DFT results

rMGGAC gives delafossite PdCoO2 (R-3m) a N(E) within ~0.4 eV of E$_F$ of 0.165 states/eV per atom. GGA-PBEsol gives a neutral S-on-Cu antisite (SCu) in Cu$_2$Cr$_3$SbS$_8$ (R$\bar{3}$m) (supercell of 28 atoms) a N(E) within ~0.4 eV of E$_F$ of 0.405 states/eV per atom, a degree of spin polarisation around E$_F$ of 37.02 %, a total magnetization of the cell of 14.87 μ_B and a maximum atom-resolved spin moment of 2.471 μ_B. GGA-PBEsol gives Ba$_3$Cu$_2$Si$_4$ (C2/m) a N(E) within ~0.4 eV of E$_F$ of 0.577 states/eV per atom. r2SCAN+rVV10 predicts that Nb$_2$PtSi$_2$ (C2/m) has a N(E) within ~0.4 eV of E$_F$ of 0.366 states/eV per atom. r2SCAN+SOC gives YScSb$_2$ (P$\bar{3}$m1) (remark: doubtful) a N(E) within ~0.4 eV of E$_F$ of 0.188 states/eV per atom. r²SCAN predicts that a neutral In vacancy defect (VIn) (site 1 of 5) in Ba$_2$AgIn$_7$ (P$\bar{4}$m2) (supercell of 30 atoms) has a N(E) within ~0.4 eV of E$_F$ of 0.409 states/eV per atom. rMS-RPBEl gives Bi substituting for Mn in L12 MnPt3 (Pm-3m) (1 in 8) (remark: doubtful) a N(E) within ~0.4 eV of E$_F$ of 0.689 states/eV per atom. GGA-PBEsol predicts that a neutral Hf vacancy (site 2 of 2) in TiHf2NbC4 (P2/m) (32-atom cell) has a N(E) within ~0.4 eV of E$_F$ of 0.260 states/eV per atom.